SCAN+rVV10 gives cubic CsKPdH6 (space group #216) (remark: doubtful) a mh* (harmonic average over directions) of 2.107 mₑ. SCAN+rVV10 predicts that orthorhombic Zr3Ir2Cu (space group #65) has a DOS within ~0.4 eV of EF of 0.616 states/eV per atom.